DFT results

| crystal | symmetry | system | theory | remark | formation energy [eV] |
|---|---|---|---|---|---|
| AgIrZrSc | F4̄3m | neutral Ag-on-Zr antisite (Ag_Zr), 32-atom supercell, referenced to the pure elements | DFT (r2SCAN) | - | 0.62 |
| Ag2CuPO4 | P1 | neutral Ag vacancy (5-fold site), 32-atom cell, from the pure elements | MACE-MPA-0 (machine-learned potential) | - | -0.23 |
| In₄AuPd₅ | P4/mmm | neutral vacancy on the Pd sublattice (V_Pd) (next to 4 Au, 4 In and 6 Pd), 40-atom supercell, referenced to the pure elements | r²SCAN+D3(BJ)+SOC | doubtful: it includes the strain energy of another functional's geometry | 1.12 |
| Ga₄CuNi₃Ca₂ | P4̄m2 | neutral Cu-on-Ni antisite (Cu_Ni) (5-fold site), 30-atom supercell, referenced to the pure elements | DFT-LDA | doubtful: it includes the strain energy of another functional's geometry | 0.25 |
| AlIn₄PSb₄ | R3m | neutral vacancy on the Sb sublattice (V_Sb) (site 3 of 4), 30-atom supercell, referenced to the pure elements | r²SCAN+rVV10 | doubtful: it includes the strain energy of another functional's geometry | 2.41 |
| Al₃CrZn₂O₈ | R3̄m | neutral Zn-on-Al antisite (Zn_Al), 28-atom supercell, referenced to the pure elements | DFT (PBEsol) | - | 4.73 |
| Mo₂TiGe₆ | C222 | neutral Ti-on-Ge antisite (Ti_Ge) (next to 5 Ge, 2 Mo and 3 Ti), 36-atom supercell, referenced to the pure elements | hybrid DFT (HSE06) | doubtful: it includes the strain energy of another functional's geometry | -0.26 |
| GaPtCa | P6̄m2 | neutral B interstitial defect (Bᵢ), 36-atom supercell, referenced to the pure elements | DFT (PBEsol) | - | 0.71 |
| InPd₄Sc₂Y | R3̄m | neutral Sc-on-Y antisite (Sc_Y), 32-atom supercell, referenced to the pure elements | DFT (r2SCAN) | - | -0.25 |
| chromium dinitride | P6₃/mmc | neutral vacancy on the Cr sublattice (V_Cr), 54-atom simulation cell, N-rich chemical potentials | DFT (r2SCAN) | doubtful | 5.25 |
| Zr2InSn | P4/mmm | neutral Sn-on-In antisite, 32-atom cell, from the pure elements | PET-OMAD-S (machine-learned potential) | - | -0.11 |
| TiNb₂Ta₃C₆ | P1̄ | neutral vacancy on the C sublattice (V_C) (next to 2 Nb, 3 Ta and 1 Ti), 24-atom supercell, referenced to the pure elements | DFT (r2SCAN) | - | 0.69 |
| TaCa₅N₄F₂ | Amm2 | neutral vacancy on the Ca sublattice (V_Ca) (5-fold site), 36-atom supercell, referenced to the pure elements | MS-PBEl | doubtful: it includes the strain energy of another functional's geometry | -1.20 |
| La2CoPtO6 | P21/c | neutral O vacancy (site 2 of 3), 40-atom cell, from the pure elements | DFT (r2SCAN) | - | 3.06 |
| Rh₃Ir₂ | P1̄ | neutral vacancy on the Rh sublattice (V_Rh) (site 3 of 3), 30-atom simulation cell, Rh-rich chemical potentials | BEEF-vdW | doubtful: it includes the strain energy of another functional's geometry | 1.50 |
| AlCuV | I4mm | neutral vacancy on the vanadium sublattice (v_V), 27-atom supercell, referenced to the pure elements | DFT (PBEsol) | - | 1.82 |
| Ti2MnRh2CuGa2 | P-4m2 | neutral Cu vacancy, 32-atom cell, from the pure elements | hybrid DFT (HSE06) | doubtful: it includes the strain energy of another functional's geometry | 0.52 |
| Fe₆ZrP₄ | P6̄m2 | neutral P-on-Fe antisite (P_Fe) (11-fold site), 33-atom supercell, referenced to the pure elements | DFT (PBEsol) | - | 2.21 |
| SnZr₄Se₅Te₅ | P3m1 | neutral vacancy on the Se sublattice (V_Se) (site 2 of 5), 45-atom supercell, referenced to the pure elements | r²SCAN+D3(BJ) | - | 3.47 |
| In₂Ag | Fm3̄m | neutral N interstitial defect (Nᵢ), 24-atom simulation cell, In-rich chemical potentials | PET-OMAD-S (machine-learned potential) | - | 2.12 |
| Ti₂WSi₂C₅ | R3m | neutral Si-on-W antisite (Si_W), 40-atom supercell, referenced to the pure elements | DFT (r2SCAN) | - | -0.85 |
| Sn₆InCu₃Au₂ | R3̄ | neutral In-on-Au antisite (In_Au), 24-atom supercell, referenced to the pure elements | PET-OMat-S (machine-learned potential) | - | 0.64 |
| Co₃Ru₃WTi | P4mm | neutral Ti-on-Co antisite (Ti_Co) (next to 6 Co, 2 Ru, 2 Ti and 2 W), 32-atom supercell, referenced to the pure elements | optPBE-vdW | doubtful: it includes the strain energy of another functional's geometry | 0.30 |
| LiAcSbH | P3m1 | neutral Ac interstitial, 32-atom cell, from the pure elements | r²SCAN+D4 | - | 6.72 |
| Ga₄P₃As | P222₁ | neutral vacancy on the Ga sublattice (V_Ga) (next to 2 As and 2 P), 32-atom supercell, referenced to the pure elements | DFT-LDA | doubtful: it includes the strain energy of another functional's geometry | 3.79 |
| Fe₇Hf₂ | C2/m | neutral vacancy on the Hf sublattice (V_Hf), 36-atom simulation cell, Hf-rich chemical potentials | optPBE-vdW | doubtful: it includes the strain energy of another functional's geometry | 4.20 |
| Al₆Sr₅ | P6̄m2 | neutral vacancy on the Sr sublattice (V_Sr) (5-fold site), 33-atom simulation cell, Al-rich chemical potentials | hybrid DFT (HSE06) | doubtful: it includes the strain energy of another functional's geometry | 1.86 |
| Al₇Ga₅ | C2/m | neutral Ga-on-Al antisite (Ga_Al) (next to 7 Al and 5 Ga), 36-atom simulation cell, Al-rich chemical potentials | r²SCAN+D4 | - | -0.08 |
| Zn₂AgSr₃Ba₃ | P31m | neutral B interstitial defect (Bᵢ), 27-atom supercell, referenced to the pure elements | SevenNet-l3i5 (machine-learned potential) | doubtful: it relaxed to a cell whose proportions differ from the given one's by over 8% | 1.70 |
| BiIn₂Ca | P4/mmm | neutral In-on-Bi antisite (In_Bi), 32-atom supercell, referenced to the pure elements | hybrid DFT (HSE06) | doubtful: it includes the strain energy of another functional's geometry | 0.42 |
| Al₉YCa₂ | R3̄m | neutral vacancy on the Al sublattice (V_Al) (site 3 of 3), 48-atom supercell, referenced to the pure elements | MS0 | doubtful: it includes the strain energy of another functional's geometry | 0.88 |
| SrLaPSe | R3m | neutral La-on-Sr antisite, 28-atom cell, from the pure elements | WC | doubtful: it includes the strain energy of another functional's geometry | -0.28 |